{"compound": "Ti2Al3C4", "space_group": "P6_3/mmc", "system": "ε_biax = +0.5% in the (11-20) plane", "method": "PET-MAD-S 1.6 (machine-learned potential)", "elastic strain energy [meV/atom]": 0.621, "direction-averaged in-plane stress σip (positive for tension) [GPa]": 1.798}
{"compound": "BeCd3S2Se2", "space_group": "P3m1", "method": "HSE06@PBE", "calculated electronic band gap [eV]": 1.81}
{"compound": "TiMoN2", "space_group": "P-6m2", "system": "ε_biax = +1.6% in the (0001) plane", "method": "DFT (PBE)", "mean atomic volume [Å³/atom]": 10.2}
{"compound": "Fe5ZnO8", "space_group": "F-43m", "method": "DFT (PBEsol)", "remark": "not the ground state", "lattice parameter along the a axis [Å]": 8.072, "crystal density [g/cm^3]": 5.969, "average nearest-neighbor distance ⟨dNN⟩ [Å]": 1.914, "shortest O nearest-neighbour distance [Å]": 1.902, "first-shell O bond distance (max.) [Å]": 1.938}